Computed values

At the Boltzmann equation in PET-MAD, on a structure that the potential relaxed and DFT didn't, with Rb's mass set to 132.9 level, vacancy-ordered double perovskite Rb2SnCl6 [Fm-3m, #225] (temperature: 300, mass of: Rb, mass: 132.9) shows an average fractional linewidth Γ/ω at T = 300 K from the ML-potential phonon BTE with a fictitious mass for one atomic species of 12.54 %.